Calculated properties

With optB88-vdW//r2SCAN+rVV10, we obtain for the reaction HfCp(NMe2)3 → Hf(C5H5)(NMe2)2* + NMe2* (HfCp(NMe2)3 = (cyclopentadienyl)tris(dimethylamido)hafnium) at a full inhibitor layer of butylphosphonic acid (bound by BuPO3H2 → PC4H10O3* + ½ H2; 5.4 per nm²), less one molecule per cell, on clean W(110) (supercell area of 1.48 nm²) (remark: not checked against measurements; a surface atom is drawn up, over an unknown barrier; from a constrained structure, not a true saddle; the inhibitors move aside, over an unknown barrier; the reference layer relaxed to a lower form) an E$_{TS}$ relative to the separated reactants of 8.58 eV, an activation barrier relative to the adsorbed state of 9.38 eV and a shift of the transition-state energy by the inhibitor, inhibited less uninhibited surface, each at its best site of 10.82 eV.
With rev-vdW-DF2//r2SCAN+rVV10, we obtain for the etch step (*N)2SiF2 + HF(g) → (*N)SiF3 + *NH (HF breaking the Si-N back bond; once the site has reacted with 1 HF; the site also has a dative bond to *NH2) on β-Si$_{3}$N$_{4}$(0001) surface with 6.0 F atoms and 6.0 NH groups per nm² (in-plane cell area of 1.50 nm²) (remark: r2SCAN+rVV10 missed its lab check on barriers) a TS energy relative to isolated reactants of 0.59 eV.